Formula & Space group & System & expt. & Theory & Formation enthalpy [eV per atom] \\
\hline
ZnLiKO₂ & C2/m, monoclinic & - & - & HSE06+D3 & -1.6 \\
V₂Cr₂Pb₅O₁₆ & C2, monoclinic & spin-paired calculation & - & r2SCAN+rVV10 & -1.9 \\
Ni₂ZrMg₂ & I4/mmm, tetragonal & - & - & DFT (r2SCAN) & -0.2 \\
MnNi2Cu2 & I4/mmm & - & - & DFT (PBEsol) & 0.0 \\
ZnPd₂Mg & Fm-3m, cubic & - & - & DFT (r2SCAN) & -0.7 \\
BaMo4As3 & P4/mmm & - & - & DFT (r2SCAN) & -0.2 \\
Cd4P2Cl3 & Pa-3 & - & - & r2SCAN+rVV10 & -0.8 \\
IrOs₃B₄ & Fmm2, orthorhombic & - & - & DFT (PBEsol) & -0.2 \\
BiAuPd₈ & P4/m, tetragonal & - & - & r2SCAN+rVV10 & -0.2 \\
perovskite WNaO₃ & - & - & - & DFT (r2SCAN) & -2.3 \\
YI₃ & R-3, rhombohedral & - & formation enthalpy = -147.4 kcal/mol (298 K) & r2SCAN+D4 & -1.6 \\
FeSb2 & Pnnm & - & formation enthalpy = -15.1 kJ/mol, or -0.0522 eV/atom (298 K) & DFT (r2SCAN) & 0.1 \\
Sc₂MgCaO₅ & Cmcm, orthorhombic & - & - & DFT (r2SCAN) & -3.5 \\
PbPdTi & F-43m, cubic & - & - & r2SCAN+rVV10 & -0.4 \\
Sn₂Au₄K & I4/mcm, tetragonal & - & - & DFT (PBE) & -0.2 \\
Ba₂P₂Se₆ & P2₁/c, monoclinic & - & - & r2SCAN+rVV10 & -1.2 \\
Ni₃Sc & R-3m, rhombohedral & - & - & DFT (r2SCAN) & -0.4 \\
SnNa₈O₆ & R-3, rhombohedral & - & - & r2SCAN+rVV10 & -1.6 \\
stannite Cu2HgGeS4 & I-42m & - & - & DFT (r2SCAN) & -0.4 \\
Ba2CdO2Br2 & C2/m & - & - & r2SCAN+rVV10 & -2.3 \\
AlIr₂Ba₂ & C2/c, monoclinic & - & - & DFT (PBE) & -0.4 \\
Sm2Al6H & Amm2 & - & - & DFT (r2SCAN) & -0.4 \\
Sn₂MgO₅ & Cmcm, orthorhombic & - & - & r2SCAN+rVV10 & -2.2 \\
TlLiO₂ & R-3m, rhombohedral & - & - & r2SCAN+rVV10 & -1.3 \\
LaNaSiSe₄ & P2₁, monoclinic & - & - & r2SCAN+rVV10 & -1.4 \\
Sc₂Ge₂O₇ & Fd-3m, cubic & - & - & DFT (r2SCAN) & -2.8 \\
BiCoO3 & Pnma & - & - & r2SCAN+U & -1.2 \\
V₅Sb₄ & I4/m, tetragonal & - & - & DFT (r2SCAN) & -0.2 \\
ZrNbN2 & R-3m & - & - & DFT (PBE) & -1.4 \\
E-phase NiTiSi & - & - & - & DFT (r2SCAN) & -0.9 \\
RbNbB2O6 & Pmn21 & - & - & DFT (r2SCAN) & -2.7 \\
IrCoCl₆ & C2/c, monoclinic & - & - & r2SCAN+rVV10 & -0.9 \\